Calculated properties

DFT (r2SCAN) run on cotunnite hafnium oxide finished: calculated lowest direct bandgap = 3.945 eV; vs expt.: HfO2 (phase not stated): smallest direct gap 5.9 eV
HSEsol run on (11-20) CuPt-ordered GaAlAs2 surface, t_film = 10.2 Å finished: calculated lowest direct bandgap = 1.702 eV
PW91 run on (001) orthorhombic Ti3Sn surface, t_film = 7.1 Å finished: mean density of states in a window of roughly ±0.2 eV centred on EF = 1.831 states/eV per atom
DFT-PBEsol run on germanium selenide, Cu dopant on a Ge site in a sheet, on 1 of 16 sublattice sites finished: a-axis lattice constant = 3.882 angstrom, unit-cell parameter b = 4.086 angstrom, thickness t measured between outermost atomic centres = 2.987 angstrom, mean distance between the dopant and its 3 nearest neighbours = 2.365 angstrom, relative variation of the area per atom = -1.371 %
DFT (LDA) run on RuIr5 (C2/m), (010) surface, 4.0 Å film finished: workfunction = 5.17 eV
PET-OMat-S (machine-learned potential) run on Ca2SbBr (P-6m2) finished: volume per atom = 38.2 Å^3/atom
MACE-MPA-0 (machine-learned potential) run on monoclinic Li8In4AlGaAs2 (C2/m, monoclinic) finished: ΔHf = -0.30 eV atom⁻¹
DFT (r2SCAN) run on orthorhombic La-Pt-In-Ga compound La3Pt3InGa2 (Amm2, orthorhombic) finished: mean interatomic distance between gallium and its 12 nearest neighbouring atoms = 3.133 angstrom